Calculated properties

crystal, space group, system, theory, work function [eV]
Pt2AuAl, P4/mbm, (101) facet, DFT-r2SCAN, 5.04
Ni2GaSi3, C2221, "(011) surface, no spin", DFT-r2SCAN, 4.74
VReSi4, P21/m, (101) surface, DFT-r2SCAN, 4.50
W4CoB4, C2/m, "(20-1) surface, no spin", DFT-r2SCAN, 4.33
LaPbGe, Cmcm, (131) facet, DFT-r2SCAN, 3.41
IrTe3, Im-3, (100) facet, r²SCAN+rVV10, 4.94
TaW2Pd, P42/mmc, (111) facet, DFT-r2SCAN, 4.22
YZrRe2Os2, C2/m, (110) facet, DFT-r2SCAN, 3.38
Ta10Ni2Rh3, Pnnm, "(010) surface, no spin", DFT-r2SCAN, 4.53
LaRuInH2, P63/mmc, (10-11) facet, DFT-r2SCAN, 3.30
HfMo7, C2/m, (130) facet, DFT-r2SCAN, 3.77
RhHg4, Im-3m, (310) facet, r²SCAN+rVV10, 4.12
Ru3OsGeSi3, P21, (100) facet, DFT-r2SCAN, 4.71
Y5Rh4, Pnma, (001) facet, DFT-r2SCAN, 2.82
VIr4Zn3, Pmmn, (212) surface, DFT-r2SCAN, 5.07
NaYPd6B, F-43m, (110) facet, DFT-r2SCAN, 3.93
Tm3Ru2Ge3, Cmcm, (010) facet, DFT-r2SCAN, 3.12
Pd2CuB, Cmcm, (021) facet, DFT-r2SCAN, 4.58
Er2RhAs2, P63/mmc, (10-13) facet, r²SCAN+rVV10, 3.97
Cu6Ge, R-3m, (11-20) surface, DFT-r2SCAN, 4.86
Pd8InB, R-3, (10-11) facet, DFT-r2SCAN, 4.46
CoCuBeSi, F-43m, (110) facet, DFT-r2SCAN, 4.97
CaNiSi2, Cmcm, "(111) facet, no spin", DFT-PBEsol, 4.08
BiSn5Se6, P21/m, (100) facet, rev-vdW-DF2, 4.13